DFT results

r2SCAN gives the tetragonal Co2ZrSi2(001) surface (I4/mmm, tetragonal) an adsorption energy of whole CH4 in r2SCAN of -0.18 eV.
r2SCAN gives the CrB-type PtTh(010) surface an adsorption energy of whole CH4 in r2SCAN of -0.19 eV.
r2SCAN predicts that the (201) surface of NdNi2As2 (Pnma) has an adsorption energy of whole CH4 in r2SCAN of -0.24 eV.
r2SCAN predicts that the (112) surface of LaIrP (I41md) has an adsorption energy of whole CH4 in r2SCAN of -0.21 eV and an energy of CH4's fragments side by side in r2SCAN of -0.41 eV.
r2SCAN gives the tetragonal Co2ThSi2(103) surface (I4/mmm, tetragonal) an adsorption energy of whole CH4 in r2SCAN of -0.17 eV.
r2SCAN gives the (103) surface of NdNi2P2 (I4/mmm) an adsorption energy of whole CH4 in r2SCAN of -0.18 eV.
r2SCAN predicts that the (10-12) surface of AcCuSn (P63/mmc) has an adsorption energy of whole CH4 in r2SCAN of -0.20 eV.
r2SCAN predicts that the orthorhombic PtYGe2(105) surface (Immm, orthorhombic) has an adsorption energy of whole CH4 in r2SCAN of -0.18 eV.
r2SCAN predicts that the tetragonal IrNi3Nd2P4(001) surface (P-4m2, tetragonal) has an adsorption energy of whole CH4 in r2SCAN of -0.10 eV.
r2SCAN gives the tetragonal InIr2Th2(201) surface (P4/mbm, tetragonal) an adsorption energy of whole CH4 in r2SCAN of -0.19 eV and an energy of CH4's fragments side by side in r2SCAN of 0.31 eV.
r2SCAN predicts that the tetragonal SnNi2Zr2Sb(101) surface (P-4m2, tetragonal) has an adsorption energy of whole CH4 in r2SCAN of -0.33 eV.
r2SCAN predicts that the hexagonal PtNiSi(11-21) surface (P-62m, hexagonal) has an adsorption energy of whole CH4 in r2SCAN of -0.12 eV.
r2SCAN predicts that the hexagonal SnZrCu2(11-20) surface (P6_3/mmc, hexagonal) has an adsorption energy of whole CH4 in r2SCAN of -0.27 eV.
r2SCAN gives the (10-14) surface of MgHfN2 (R-3m) an adsorption energy of whole CH4 in r2SCAN of -0.11 eV and an energy of CH4's fragments side by side in r2SCAN of 0.50 eV.
r2SCAN gives the orthorhombic PtY(010) surface (Cmcm, orthorhombic) an adsorption energy of whole CH4 in r2SCAN of -0.15 eV.
r2SCAN predicts that the monoclinic Zn2IrNi2(10-1) surface (C2/m, monoclinic) has an adsorption energy of whole CH4 in r2SCAN of -0.07 eV.